{"formula": "Ru(0001)-p(2×2)-O (θ = 1/4, hcp sites)", "case": "C atom (in C12H9Co2O6; bonded to O and Co, and to O and Ru of the surface) of reacted dicobalt hexacarbonyl tert-butylacetylene (split into C12H9Co2O6 (on O and Ru) and H (on Ru)), adsorbed at an areal density of 0.57/nm²", "xc": "RPBE ΔSCF on r2SCAN+rVV10 geometries", "remark": "not checked against measurements; other products may be lower", "core-level C 1s binding-energy shift (relative to C bonded to O and Co in gaseous CCTBA, a mean over 6 such atoms, after adding the adsorbate-free surface's work function) [eV]": -1.53}
{"formula": "parallel bilayer of WSi2N4 sliding from AbBcBbA BcCaCcB to AbBcBbA CaAbAaC stacking", "case": "compressed along the stacking direction at 2 GPa, stacking written bottom first, anions in caps", "xc": "r2SCAN+rVV10", "remark": "not checked against measurements", "energy of a shear domain wall (Frenkel-Kontorova model) [eV/nm]": 2.112, "energy of a tensile domain wall (Frenkel-Kontorova model) [eV/nm]": 3.520, "width of a tensile domain wall (Frenkel-Kontorova model) [nm]": 9.83}
{"formula": "amorphous In-Ga-Zn oxide (In:Ga:Zn = 1:2:1)", "case": "O atom (bonded to 1 In and 2 Ga at 1.82 to 2.28 Å), defect-free, quenched sample 6", "xc": "r2SCAN", "remark": "such values missed their lab check; a learned potential made the glass", "quadrupole coupling C_Q of ¹⁷O [MHz]": 4.33, "field-gradient asymmetry η": 0.72}
{"formula": "amorphous InZnO_x (In/Zn = 1/5)", "case": "In atom (bonded to 5 O and 1 H; to 6 O without the defect; 2.27 Å from the defect) at an O vacancy holding one H (charge -1; as H on metal; the missing O was bonded to 1 In and 3 Zn; nearest metals Zn at 1.9 Å, Zn at 2.0 Å, Zn at 2.1 Å, In at 2.6 Å and Zn at 3.1 Å)", "xc": "r2SCAN", "remark": "not checked against measurements; a learned potential made the glass; metals trap two of the electrons, and in HSE06 such forms are almost never as stable as charge +1; without the cell's charged background, about 0.2 eV higher per unit of positive charge; with the core hole its sign may differ", "initial-state In 1s binding-energy shift (relative to its element's mean in the defect-free film) [eV]": 0.11, "initial-state In 1s binding-energy shift (relative to the same atom without the defect) [eV]": 0.23}
{"formula": "reaction of [Co(H2PO4)(H2O)5]²⁺ with H2PO4⁻ in water to give [Co(H2PO4)2(H2O)4]⁺ and H2O", "case": "ligand, in any protonation state: phosphate", "xc": "ωB97M-V/SMD//B3LYP-D4 with no outer waters", "remark": "this method missed its lab check; the method's mean absolute error on like measurements is 9.3 log units", "log10 of the binding constant at 25 °C": 11.4, "standard Gibbs energy of reaction at 25 °C [kJ/mol]": -65.2}
{"formula": "cubic Y2O3", "sg": "Ia-3", "case": "interstitial H, net spin 1 μB at charge 0 and 0 μB at charge -1, in a metastable form at charge 0", "xc": "DD-r2SCAN", "remark": "one charge is never the lowest (negative U)", "transition level above valence band (0/-1) [eV]": 2.50, "transition level below conduction band (0/-1) [eV]": 4.32}
{"formula": "bare zinc-blende ZnS(110)", "case": "etch step HCl(g) → Cl (on 1 Zn) + H (on 1 S), with the surface's Zn-S parted (HCl splitting its H-Cl bond, starting over Zn and S), lateral cell size: 1.22 nm²", "xc": "HSE06-D3(BJ)//r2SCAN+rVV10", "remark": "not checked against measurements; a lower path may exist", "activation barrier (from the adsorbed state) [eV]": 0.68, "transition-state energy (relative to the separated reactants) [eV]": 0.09, "reverse barrier [eV]": 0.30}
{"formula": "α-cristobalite SiO2(101) surface with 4.9 NH2 groups per nm²", "case": "Cl atom (bonded to Hf; one of 4 alike) of intact adsorbed HfCl4, adsorbed at an areal density of 0.61/nm²", "xc": "PBEsol ΔSCF on r2SCAN+rVV10 geometries", "remark": "its lab check passed, but had no case like this; one of several forms of this termination; the surface is metastable, as it has a lower form", "core-level Cl 2p3/2 binding energy (from the vacuum level of the adsorbate-free surface, calibrated to one measured line) [eV]": 203.07}